Zr30BeIn4CBi18 (space group P31m, No. 157) was studied in LDA, where its bulk modulus B equals 112 GPa.